First-principles data

1. B at the Σ17 (530)[001] symmetric tilt grain boundary in bcc W, 1.14 solute atoms per nm²: PBEsol (remark: the same calculation in r2SCAN missed its lab check) solute segregation energy from its most stable site in bulk W to the most favourable segregation site (negative for exothermic segregation) -3.86 eV
2. monoclinic hafnium oxide, nearest-neighbor Y_{Hf}–Mg_{Hf} pair, charge -1, atom: Y with 7 O at 2.17 to 2.85 Å, part of the defect: r2SCAN ground-state partial charge on yttrium from Bader analysis 2.22 e
3. bare (0001)-oriented cobalt surface, C atom (bonded to 2 H and 2 C; one of 2 alike) of intact adsorbed tricarbonyl(1,3-cyclohexadiene)ruthenium, surface concentration Γ = 1.19 nm⁻²: r2SCAN+rVV10 d_min(C–H) 1.09 angstrom, d_max(C–H) 1.10 angstrom, shortest C–C bond 1.51 angstrom, longest C-C bond distance 1.53 angstrom, height along the surface normal, measured from the adsorbate-free slab's topmost heavy atom 4.6 angstrom
4. bare (101̄0) surface of AlN, band of the C-H stretch of CH3 bonded to N (the highest in wavenumber of 6 such; one mode per cell) at the reacting site after the step Hf(NMe2)4 → Hf(NMe2)3* + NMe2*, 0.9 nm² supercell: HSE06-D3(BJ) (remark: the product may have lower forms) mean length of the bonds involved in the stretch 1.081 angstrom
5. F on O's site in amorphous In-Zn oxide (In:Zn = 1:5), at an O site originally bonded to Zn at 2.02 Å, Zn at 2.04 Å, Zn at 2.05 Å, In at 2.30 Å: HISS (remark: a learned potential made the glass; not checked against measurements; one site in one model) Fermi level, counted upwards from the conduction band minimum, at which the ion takes two electrons and parts into a neutral O vacancy and a distant ion (charge +1) 0.29 eV
6. diffusion of Au along the coincidence interface between Cu(111) and Ti-terminated TiN(111), 4:3 lattice match, 30° rotation, strains of -2.4% and -2.4% in TiN: PBEsol (remark: the same calculation in r2SCAN missed its lab check; an idealized interface) energy of Au in the substitutional position above its ground-state configuration there 0.00 eV, energy of the Au_Cu–V_Cu pair relative to the most stable Au state there 0.82 eV, energy difference between the Au interstitial or interstitialcy and the most stable state of Au there 1.09 eV
7. amorphous In-Ga-O with In:Ga = 1:5, Ga atom (neighbours O at 1.86, 1.86 and 1.87 Å; H at 1.55 Å; nearest metal Ga at 3.23 Å; 1.55 Å from the defect) at an O vacancy holding one H (charge +1; as H on metal; the missing O was bonded to 1 In and 2 Ga; nearest metals Ga at 1.7 Å, In at 2.2 Å, Ga at 2.8 Å, Ga at 3.0 Å and Ga at 3.3 Å): r2SCAN ΔSCF (remark: not checked against measurements; a learned potential made the glass; includes a lasting rearrangement of the glass; without the cell's charged background, about 0.2 eV higher per unit of positive charge) Ga 2p BE shift vs. mean Ga BE of the defect-free film -0.47 eV
8. amorphous-phase SiO₂, θ(F) = 4.1 nm⁻², ligand transfer F* + Al(C2H5)3 → C2H5* + AlF(C2H5)2, which hands C2H5 to a top Si atom (originally bonded to 3 O and 1 F), surface unit cell of 1.45 nm²: HSE06-D3(BJ)//r2SCAN+rVV10 (remark: not checked against measurements; one patch of a glass that a learned potential made; the surface is metastable, as it has a lower form) E_ads before reaction (negative = bound) -0.77 eV, ΔE_r from isolated reactants to desorbed products -0.82 eV, reaction energy to the adsorbed products, referenced to the separated reactants, excluding desorption -1.20 eV, E_des(product) 0.38 eV
9. bilayer of MoSiGeN4 (N-Si-N-Mo-N-Ge-N from the bottom) on WSi2N4 midway between AbBcBbA BcCaCcB and AbBcBbA CaAbAaC stacking, stacking sequence read from the bottom up, capital letters denote anions, lattice-matched by strain: rev-vdW-DF2 (remark: not checked against measurements) relative energy with respect to AbBcBbA BcCaCcB stacking 12.35 meV per unit cell, interlayer spacing d (between the facing atomic planes) 3.082 angstrom, electrostatic potential jump from the vacuum below to the vacuum above -569.5 mV
10. the second transition state in the aqueous cleavage of the Ge-O bond of Ge(GeH3)(OH)2-OGeH3 (a cluster model of germanium's native oxide) by H2O2 (keeping its O-O bond), 3 further explicit waters, etchant at 1 mol/L, associative path; at this point: H transfer: ωB97M-V/SMD//B3LYP-D4 Ge-O Wiberg bond order (bond to the leaving group) 0.59, net atomic charge of the germanium centre from intrinsic atomic orbitals 1.32 e, charge of the departing O atom in the intrinsic atomic orbital basis -0.83 e
11. single Co adatom on the Co/Cu(111) surface alloy with 25% Co in the top layer: transition-state theory on PBEsol (remark: not checked against measurements; the added element's arrangement is assumed) k_hop per path along the easiest direction (T = 25 °C) 0.043 s⁻¹, k_hop per path along the easiest direction (T = 100 °C) 24 s⁻¹, k_hop per path along the easiest direction (T = 250 °C) 33000 s⁻¹, k_hop per path along the easiest direction (T = 400 °C) 1.8e+06 s⁻¹
12. bilayer of PtSSe (Se-Pt-S from the bottom) on H-MoTe2 in AbA CbA stacking, stacking sequence read from the bottom up, capital letters denote anions, lattice-matched by strain: rev-vdW-DF2 (remark: not checked against measurements) electrostatic potential jump from the vacuum below to the vacuum above -887.0 mV, rigid-layer shear mode frequency 13.1 cm-1, out-of-plane rigid-layer mode frequency 22.0 cm-1
13. hydroxylated anatase TiO₂(001) surface (4.7 terminal OH/nm²), N atom (in C4H13N2OTi; bonded to 2 C and Ti; one of 2 alike) of the adsorbed product of the step O-Ti(NMe2)3* + OH → O-Ti(NMe2)2(OH)* + NMe2 (earlier: Ti(NMe2)4 binds at O-H and loses NMe2 as HNMe2), surface concentration Γ = 0.78 nm⁻²: r2SCAN+rVV10 (remark: the real surface's full reconstruction is left out; the product may have lower forms) d(N–C) 1.45 angstrom, d(N–Ti) 1.90 angstrom, height along the surface normal, measured from the adsorbate-free slab's topmost heavy atom 2.2 angstrom
14. a-In–Ga–Zn–O with cation ratio In:Ga:Zn = 4:1:1, O atom (bonded to 4 In; 3.12 Å from the defect) at interstitial H (charge -1; as a hydroxyl; nearest metals Zn at 2.4 Å, In at 2.5 Å, Zn at 2.7 Å, In at 2.8 Å and In at 3.0 Å): LAK on r2SCAN geometries (remark: such values missed their lab check; a learned potential made the glass; it may ionize in a larger cell; metals trap two of the electrons, and in HSE06 such forms are almost never as stable as charge +1; the sign means little, as η is near 1) C_Q (e²qQ/h) of ¹⁷O 1.78 MHz
15. reaction H2* + I* → HI* + H* on Al-terminated θ-CuAl2(001) precovered with 6.8 I per nm², 1.46 nm² surface supercell: r2SCAN+rVV10//rev-vdW-DF2 (remark: not checked against measurements; the surface itself rearranges) surface reaction energy ΔE, each adsorbate in its own cell -0.03 eV
16. monoclinic arsenic triselenide (space group P2₁/c), Nb_{As} center, Wyckoff position 4e, coordinated by 3 Se at 2.43 Å on average: G0W0 from r2SCAN + r2SCAN+rVV10 relaxation energies (remark: less sure for a partly filled d or f shell; a charge may not be stable; not converged with the cell's size; not checked against measurements) trap level E_t − E_v (1-/2-) 1.58 eV
17. H₂O on CH₂CHCH₂-precovered Ir(211) (1.8 CH₂CHCH₂/nm²), 1.09 nm² surface supercell: r2SCAN+rVV10//rev-vdW-DF2 (remark: the same calculation in rev-vdW-DF2 missed its lab check on clean surfaces) adsorption energy, with more negative values meaning stronger binding -0.74 eV, E_ads − E_ads(clean surface), positive if weaker 0.16 eV
18. monoclinic Al₇GaN₈ (space group Cm), Agᵢ center, ordered alloy: HSE06 (remark: a lower state may be missing; this method missed its lab check) maximum stable charge state, q_max 2 e, lowest thermodynamically stable charge state -1 e
19. hexagonal tantalum disilicide (space group P6₂22), Cᵢ diffusion, parallel to [001], where diffusion is fastest: r2SCAN+rVV10 + harmonic transition-state theory on rescaled r2SCAN geometries and vibrations (remark: not checked against measurements; most of the impurity would be trapped at vacancies, so a measured diffusivity would be lower) log10 of the diffusion coefficient in m²/s at 100 °C -16.5, log10 of the diffusion coefficient in m²/s at 400 °C -11.7, log10 of the diffusion coefficient in m²/s at 800 °C -9.5, apparent activation energy of the diffusion coefficient at 400 °C 0.79 eV, log10 of the diffusion pre-exponential factor D_0 (m²/s) at 400 °C -5.8
20. wet-chemical oxidation of the Si-H bond in SiH₂(OH)-H with an aqueous H₂O₂ solution, with 3 extra water molecules treated explicitly, 1 mol L⁻¹ etchant, oxidation via a multistep mechanism: LC-ωPBE-D3(BJ)/SMD//B3LYP-D4 (remark: this method missed its lab check; in ωB97M-V/SMD it lies below a neighboring minimum, so is no barrier from that side) Gibbs energy change at 25 °C on going from the separated reactants to transition state 1 (Si-O formation accompanied by 2 H transfers) 73.6 kJ/mol
21. HfO₂ on (001) germanium, O atom (bonded to 1 Ge at 1.73 Å and 1 Hf at 2.00 Å with an angle of 171°; 3.7 Å from the defect's centre; 0.8 Å into the amorphous HfO2 from the interface) at a Ge dangling bond (backed by three Ge) (charge -1; 0.2 Å into the Ge from the interface) in a stack: r2SCAN ΔSCF on HSE06 geometries (remark: atoms' shifts narrowly missed their lab check; one small model of the interface) O 1s chemical shift from the average binding energy in the bulk-like region of the amorphous HfO₂ in the absence of the defect -0.47 eV
22. a-In–Ga–Zn–O with cation ratio In:Ga:Zn = 2:1:3, O atom (bonded to 2 In and 1 Zn; to 3 In and 1 Zn without the defect; 3.27 Å from the defect) at interstitial H (charge -1; as a hydroxyl; nearest metals Zn at 2.4 Å, Zn at 2.5 Å, Ga at 2.5 Å, In at 2.8 Å and Ga at 3.0 Å): LAK on r2SCAN geometries (remark: such values missed their lab check; a learned potential made the glass; metals trap two of the electrons, and in HSE06 such forms are almost never as stable as charge +1; includes a lasting rearrangement of the glass) C_Q (e²qQ/h) of ¹⁷O 3.69 MHz
23. nonstoichiometric perovskite BaZrO₃ missing 1 Zr and 2 O per 8-formula-unit supercell, most stable configuration found, stress-free, Pm symmetry, pseudocubic setting (a ≤ b ≤ c): LDA (remark: not checked against measurements; the cell is polar, so this may be a frozen ferroelectric's response; includes local shifts around the defects) ionic dipole moment per unit volume from formal charges 11.0 μC cm⁻²
24. CC(O)CHC(CF₂)O* → CC(O)CHC(CF)O* + F* on η2-CuAl(001) (Al/Cu-terminated, axis convention b < c < a): optB88-vdW//rev-vdW-DF2 (remark: the same calculation in rev-vdW-DF2 missed its lab check; the surface itself rearranges) transition-state energy relative to the adsorbed reactant 0.12 eV
25. gas-phase ligand exchange Ti(N(CH3)2)3Cp + AlCl3 → Ti(N(CH3)2)3Cl + AlCpCl2: ωB97X-D3(BJ) length of the newly formed Ti–Cl bond in the first product 2.28 angstrom, BO_Mayer(Ti–Cl) of the new bond in product 1 0.99, net atomic charge of Ti in the first product by Hirshfeld partitioning 0.45 e, d(Al–C) of the new bond in the second product 2.19 angstrom, Mayer's bond order for the new aluminum-carbon bond in the second-listed product 2.18, Hirshfeld charge at the Al center of the second product 0.46 e
26. clean GaAs(110) slab, surface Ga atom (bonded to 3 As, and to N of the adsorbate; 0.2 Å below the adsorbate-free surface's top heavy atom) beside intact adsorbed ZrCp(NMe2)3, surface concentration Γ = 0.74 nm⁻²: r2SCAN on r2SCAN+rVV10 geometries initial-state Bader charge of Ga (no core hole) 0.88 e, final-state Bader charge of Ga, including the core-hole charge 0.86 e
27. rhombohedral PZT 50/50 (space group R3m), Ni_{Zr} center: r2SCAN (remark: a lower state may be missing) number of unpaired electrons (q = +6) 0.0, number of unpaired electrons (q = +5) 1
28. Zr-site Ag in amorphous Zr₄₁Si₁₁N₄₈, avg. over sites: PBEsol on r2SCAN geometries (remark: not checked against measurements; a learned potential made the glass; some hops differ from the host atom's; some hops don't start from their lowest state; sites were chosen for an easy hop of the host's atom) defect-pair binding energy with a neighbouring V_Zr (positive: attractive, negative: repulsive) -0.66 eV, excess activation energy of vacancy-mediated hopping over Zr's own (hop barrier difference less vacancy binding) -0.92 eV
29. reaction Rh(acac)(CO)2* → Rh(acac)(CO)* + CO* on Rh(211) precovered with 7.3 CO per nm², 1.78 nm² cell, acac: acetylacetonate: optB88-vdW//rev-vdW-DF2 (remark: the same calculation in rev-vdW-DF2 missed its lab check on clean surfaces' barriers) transition-state energy relative to the adsorbed reactant 0.22 eV, E_TS − E(gas-phase reactant) -2.17 eV
30. aqueous species Cu(C₂H₂N₃)(C₂H₃N₃)(H₂O)₃⁺, square pyramidal, doublet, ligand bound by 2 ring N, protonated at ring N; ligand, in any protonation state: 1,2,4-triazole: ωB97M-V/SMD//B3LYP-D4 with no outer waters HOMO eigenvalue -9.639 eV, E_LUMO (possibly a diffuse state) -0.642 eV, continuum solvation free energy ΔG_solv -350.3 kJ/mol, dipole moment about the center of mass 16.66 D
31. tetragonal dititanium nitride (space group P4₂/mnm), V_N–P complex: PBEsol on rescaled r2SCAN geometries (remark: not checked against measurements; the lowest interstitial has a host atom off its site, which may take a high barrier to reach; in the undisturbed crystal it would dissolve less, bind to vacancies more strongly and perhaps move faster) log₁₀ c_v for 50% P trapping at 100 °C (c_v in vacancies per host atom) -26.9, log₁₀ c_v for 50% P trapping at 400 °C (c_v in vacancies per host atom) -14.7, log₁₀ c_v for 50% P trapping at 800 °C (c_v in vacancies per host atom) -9.1
32. β-Si3N4(0001) with 6.0 NH2 and 6.0 NH per nm², reaction N-H* + Fe(iPr-amd)2 → N-Fe(iPr-amd)* + HiPr-amd (first ligand exchange; iPr-amd = N,N'-diisopropylacetamidinato), 1.50 nm² cell: transition-state theory on ωB97M-V//r2SCAN+rVV10 (remark: r2SCAN+rVV10 missed its lab check on barriers; the products lie above the transition state) log10 k (s⁻¹) for barrier crossing from the adsorbed state, 100 °C 7.1, log10 k (s⁻¹) for barrier crossing from the adsorbed state, 200 °C 8.3, log10 k (s⁻¹) for barrier crossing from the adsorbed state, 300 °C 9.1, log10 k (s⁻¹) for barrier crossing from the adsorbed state, 400 °C 9.6